Simulation summary

Task: estimate the HSE result for BaNbO6Sb in P312, no. 149.
Answer: strong-absorption onset (α = 10 μm⁻¹) 5.210 eV, R(589 nm) 10.11 %, n at 589 nm 1.933, k (589 nm) 0.000, n at 193 nm 2.297 and k (193 nm) 1.068

Q: What does HSE06+D3 give for S4SeTi in P2/m, no. 10 ((100) plane strained biaxially by -3.6%)?
A: The strong-absorption onset (α = 10 μm⁻¹) is 1.621 eV, the R(589 nm) is 50.97 %, the n at 589 nm is 4.278, the k (589 nm) is 2.653, the n at 193 nm is 1.595 and the k (193 nm) is 2.760.

Task: estimate the GW (G0W0@HSE06) result for Cl6GaSb in C2, no. 5.
Answer: strong-absorption onset (α = 10 μm⁻¹) 5.368 eV, R(589 nm) 10.41 %, n at 589 nm 1.953, k (589 nm) 0.000, n at 193 nm 2.437 and k (193 nm) 1.475

Task: estimate the r²SCAN result for Sr3GeO in Pnma (at 6 GPa) (remark: doubtful: the k-mesh, or the interpolation on it, may be too coarse).
Answer: strong-absorption onset (α = 10 μm⁻¹) 0.966 eV, R(589 nm) 35.16 %, n at 589 nm 3.559 and k (589 nm) 1.083

Q: What does r²SCAN give for orthorhombic N2SiZn in Pna21, no. 33?
A: The strong-absorption onset (α = 10 μm⁻¹) is 5.344 eV, the R(589 nm) is 14.19 %, the n at 589 nm is 2.209, the k (589 nm) is 0.000, the n at 193 nm is 2.883 and the k (193 nm) is 0.857.
Experiment gives N2SiZn (Pna21) a refractive index of 2.205 (film, at 676.4 nm, along c, TE max guided mode, assumed to be n_z).

Q: What does HSE give for tetragonal O3SnSr in I4/mcm, no. 140?
A: The strong-absorption onset (α = 10 μm⁻¹) is 5.242 eV, the R(589 nm) is 9.478 %, the n at 589 nm is 1.890, the k (589 nm) is 0.000, the n at 193 nm is 2.089 and the k (193 nm) is 0.236.

Q: What does GW (G0W0@HSE06) give for AsF3 in Ama2, no. 40?
A: The strong-absorption onset (α = 10 μm⁻¹) is 9.973 eV, the R(589 nm) is 3.297 %, the n at 589 nm is 1.444, the k (589 nm) is 0.000, the n at 193 nm is 1.538 and the k (193 nm) is 0.000.

Task: estimate the HSE result for HfGeO4 in C2/m.
Answer: strong-absorption onset (α = 10 μm⁻¹) 6.543 eV, R(589 nm) 8.978 %, n at 589 nm 1.856, k (589 nm) 0.000, n at 193 nm 2.321 and k (193 nm) 0.115

Task: estimate the HSE result for Ga4AlP5 in I-4m2.
Answer: strong-absorption onset (α = 10 μm⁻¹) 3.501 eV, R(589 nm) 26.72 %, n at 589 nm 3.140, k (589 nm) 0.000 and k (193 nm) 2.939

Q: What does rSCAN give for AsO8Sc2V in Amm2, no. 38 ((001) plane strained biaxially by +2.25%)?
A: The strong-absorption onset (α = 10 μm⁻¹) is 4.178 eV, the R(589 nm) is 12.35 %, the n at 589 nm is 2.084, the k (589 nm) is 0.000, the n at 193 nm is 2.072 and the k (193 nm) is 1.038.

Q: What does DD-r2SCANH give for cinnabar-type HgSe in P3221 (+1.2% shear strain between [11-20] and [1-100])?
A: The strong-absorption onset (α = 10 μm⁻¹) is 2.637 eV, the R(589 nm) is 31.65 %, the n at 589 nm is 3.567, the k (589 nm) is 0.133, the n at 193 nm is 1.203 and the k (193 nm) is 2.037.
Measurements on unstrained HgSe (F-43m) find a refractive index of 3.46 (at 589 nm).

Q: What does HSE give for cesium gold rhodium fluoride (Cs2AuRhF6) in Fm-3m, no. 225 (lattice fixed to that of Cs2AgRhF6)?
A: The strong-absorption onset (α = 10 μm⁻¹) is 3.504 eV, the R(589 nm) is 7.557 %, the n at 589 nm is 1.758, the k (589 nm) is 0.000, the n at 193 nm is 1.726 and the k (193 nm) is 0.104.

Q: What does r2SCAN+D3(BJ) give for Al2GeMgO6 in P-3m1, no. 164?
A: The strong-absorption onset (α = 10 μm⁻¹) is 5.234 eV, the R(589 nm) is 8.351 %, the n at 589 nm is 1.813, the k (589 nm) is 0.016, the n at 193 nm is 1.944 and the k (193 nm) is 0.277.

Q: What does TASK give for AlBCu2S4 in Aem2, no. 39?
A: The strong-absorption onset (α = 10 μm⁻¹) is 3.142 eV, the R(589 nm) is 21.20 %, the n at 589 nm is 2.707, the k (589 nm) is 0.004, the n at 193 nm is 2.497 and the k (193 nm) is 0.856.

Q: What does DD-r2SCANH give for barium lead telluride (BaPb2Te3) in P-3m1, no. 164 ((0001) plane strained biaxially by -1%)?
A: The strong-absorption onset (α = 10 μm⁻¹) is 2.414 eV, the R(589 nm) is 38.87 %, the n at 589 nm is 4.310, the k (589 nm) is 0.068, the n at 193 nm is 0.922 and the k (193 nm) is 1.222.

Q: What does r2SCAN+rVV10 give for sodium scandium tungsten oxide (NaScW2O8) in P-3m1, no. 164?
A: The strong-absorption onset (α = 10 μm⁻¹) is 4.909 eV, the R(589 nm) is 10.32 %, the n at 589 nm is 1.947, the k (589 nm) is 0.000, the n at 193 nm is 1.761 and the k (193 nm) is 1.319.

Q: What does N12 give for LuO4P in I41/amd, no. 141 (lattice fixed to that of LuSbO4)?
A: The strong-absorption onset (α = 10 μm⁻¹) is 5.518 eV, the R(589 nm) is 8.908 %, the n at 589 nm is 1.851, the k (589 nm) is 0.000, the n at 193 nm is 2.419 and the k (193 nm) is 0.819.

Task: estimate the HSE06+D3(BJ) result for HfS3Se3TiZr in Cm, no. 8.
Answer: strong-absorption onset (α = 10 μm⁻¹) 1.692 eV, R(589 nm) 39.23 %, n at 589 nm 4.136, k (589 nm) 0.919, n at 193 nm 2.199 and k (193 nm) 1.736

Task: estimate the r²SCAN result for barium zinc arsenide (BaZn2As2) in P-3m1, no. 164 ((0001) plane strained biaxially by +2%).
Answer: strong-absorption onset (α = 10 μm⁻¹) 1.714 eV, R(589 nm) 41.24 %, n at 589 nm 4.079, n at 193 nm 1.203 and k (193 nm) 2.323

Task: estimate the GGA-PBEsol result for Mg2Ti2Ir2InAl in P-4m2 (+0.5% biaxial strain in the (001) plane).
Answer: strong-absorption onset (α = 10 μm⁻¹) 1.365 eV, R(589 nm) 61.66 %, n at 589 nm 4.729, k (589 nm) 4.064, n at 193 nm 1.789 and k (193 nm) 2.432

Task: estimate the DD-RSH-CAM result for cobalt chloride (CoCl3) in R-3, no. 148.
Answer: strong-absorption onset (α = 10 μm⁻¹) 4.665 eV, R(589 nm) 13.42 %, n at 589 nm 2.156, k (589 nm) 0.000, n at 193 nm 2.160 and k (193 nm) 1.555

Task: estimate the GGA-PBEsol result for Ga2SeSTe in Cc.
Answer: strong-absorption onset (α = 10 μm⁻¹) 2.310 eV, R(589 nm) 30.92 %, n at 589 nm 3.490, k (589 nm) 0.220, n at 193 nm 1.810 and k (193 nm) 2.065

Q: What does LAK give for strontium lead tin oxide (SrPbSn2O6) in I-42m, no. 121 ((100) plane strained biaxially by +3%)?
A: The strong-absorption onset (α = 10 μm⁻¹) is 3.966 eV, the R(589 nm) is 14.37 %, the n at 589 nm is 2.221, the k (589 nm) is 0.000, the n at 193 nm is 2.111 and the k (193 nm) is 1.031.

Task: estimate the GW (G0W0@PBEsol) result for Ca2GeO6Sn in I4/m, no. 87.
Answer: strong-absorption onset (α = 10 μm⁻¹) 5.132 eV, R(589 nm) 9.805 %, n at 589 nm 1.912, k (589 nm) 0.000, n at 193 nm 2.136 and k (193 nm) 0.282

Q: What does r²SCAN give for LuMg2O2P2Y in P2/m, no. 10?
A: The strong-absorption onset (α = 10 μm⁻¹) is 3.728 eV, the R(589 nm) is 21.71 %, the n at 589 nm is 2.745, the k (589 nm) is 0.000, the n at 193 nm is 1.565 and the k (193 nm) is 2.370.

Task: estimate the TASK result for magnesium cadmium tin oxide (MgCdSn2O4) in Pmm2, no. 25.
Answer: strong-absorption onset (α = 10 μm⁻¹) 2.006 eV, R(589 nm) 18.34 %, n at 589 nm 2.369, k (589 nm) 0.502, n at 193 nm 1.711 and k (193 nm) 0.891

Q: What does TM give for strontium lead magnesium hydride (SrPbMgH6) in P3m1, no. 156 (+3.6% [0001]/[1-100] shear strain)?
A: The strong-absorption onset (α = 10 μm⁻¹) is 3.006 eV, the R(589 nm) is 24.82 %, the n at 589 nm is 2.986, the k (589 nm) is 0.000, the n at 193 nm is 1.525 and the k (193 nm) is 1.711.

Task: estimate the HSE result for SrPbGeSe4 in Ama2 (+2.4% shear strain between [100] and [010]).
Answer: strong-absorption onset (α = 10 μm⁻¹) 2.717 eV, R(589 nm) 26.00 %, n at 589 nm 3.081, k (589 nm) 0.000, n at 193 nm 1.988 and k (193 nm) 1.965

Q: What does TASK give for LuHfNO2 in Imma?
A: The strong-absorption onset (α = 10 μm⁻¹) is 4.060 eV, the R(589 nm) is 16.16 %, the n at 589 nm is 2.344, the k (589 nm) is 0.007, the n at 193 nm is 2.512 and the k (193 nm) is 1.155.

Q: What does HSE give for B2Cu2S3Se in Pc, no. 7 (+1.5% strain applied along the [100] axis)?
A: The strong-absorption onset (α = 10 μm⁻¹) is 3.749 eV, the R(589 nm) is 23.35 %, the n at 589 nm is 2.870, the k (589 nm) is 0.000, the n at 193 nm is 2.057 and the k (193 nm) is 1.510.

Q: What does HSE give for AlCOY in P63mc, no. 186?
A: The strong-absorption onset (α = 10 μm⁻¹) is 3.409 eV, the R(589 nm) is 20.72 %, the n at 589 nm is 2.671, the k (589 nm) is 0.000, the n at 193 nm is 2.397 and the k (193 nm) is 1.208.

Q: What does HSE give for rubidium potassium cadmium oxide (RbKCdO2) in I4mm, no. 107 ((001) plane strained biaxially by +1.5%)?
A: The strong-absorption onset (α = 10 μm⁻¹) is 4.216 eV, the R(589 nm) is 7.706 %, the n at 589 nm is 1.769, the k (589 nm) is 0.000, the n at 193 nm is 1.715 and the k (193 nm) is 1.196.